Calculated properties

| compound | space group | system | method | calculated band-gap energy [eV] |
|---|---|---|---|---|
| AgInTe2O8 | C2/m | on the lattice of AgInSe2O8 | HSE06 | 1.76 |
| rhombohedral CaF6Ni | R-3 | - | PBEsol | 1.52 |